Ru2Si (space group Pnma), N substituting for Si in an off-center position | GGA-PBEsol (remark: not checked against measurements) | relative formation energy of N (most stable site = 0) under extreme Ru-rich conditions, at which a native defect forms at no energy cost 0.20 eV | relative formation energy of N (most stable site = 0) under extreme Si-rich conditions, at which a native defect forms at no energy cost 1.55 eV | formation energy relative to the most stable N site, at the midpoint of the chemical potential range 0.87 eV